First-principles data

With r2SCAN+rVV10, we obtain for monoclinic TlAuCl4 (space group C2/c, #15) a static dielectric constant of 10.
Calculations on MgMnGe (space group P4/nmm) with r2SCAN+rVV10 yield a formation energy of -0.3 eV/atom.
With r2SCAN meta-GGA, we obtain for tetragonal Ti2CuH3 (space group P4/nmm, #129) a lowest optical vibration of 100 cm⁻¹, a highest vibration at Γ, without the longitudinal shift of 1387 cm⁻¹ and a frequency of H in step with its own copies of 1250 cm⁻¹.
With DFT (PBEsol), we obtain for orthorhombic TaPd2 (space group Immm, #71) a magnetic moment of 0.0 μB/atom.